rhombohedral ordered Ge0.5Si0.5C in No. 160 (at 20 GPa) was studied in DFT-HSE06, where its calculated bandgap equals 0.91 eV.

Within PBEsol+SOC, HfCu4Zn in F-43m is found to have a calculated bandgap of 0.00 eV.

Within DFT (LDA), wurtzite BeTe is found to have a calculated bandgap of 2.19 eV. Measurements on BeTe (F-43m) find a band gap of 2.8 eV (indirect).

rhombohedral RbK2LaCl6 in No. 146 was studied in DFT-HSE06, where its calculated bandgap equals 6.71 eV.

Within DFT-HSE06, rhombohedral ordered Hg0.4Cd0.6S0.8Se0.2 in No. 160 (+1% biaxial strain in the (0001) plane) is found to have a calculated bandgap of 0.77 eV.

Within WC, rhombohedral ordered Cd0.5Hg0.5Se0.5Te0.5 in No. 160 is found to have a calculated bandgap of 0.00 eV.

Within r2SCAN+D3(BJ), hexagonal BI3 in No. 176 (at 8 GPa) is found to have a calculated bandgap of 2.03 eV.

Within PBE0, rhombohedral ordered Sn0.5Ge0.5S0.25Te0.75 in No. 160 (+1.5% biaxial strain in the (0001) plane) is found to have a calculated bandgap of 1.20 eV.

Within DD-RSH-CAM, rhombohedral LuKO2 in No. 166 is found to have a calculated bandgap of 3.53 eV.

orthorhombic SrO2 in No. 71 (on the lattice of CaO2) was studied in PBEsol+D3(BJ), where its calculated bandgap equals 2.01 eV.

Within DFT-HSE06, rhombohedral MgSnGe2O6 in No. 146 is found to have a calculated bandgap of 4.04 eV.

RuAs4 in P-1 was studied in DFT-HSE06, where its calculated bandgap equals 1.19 eV.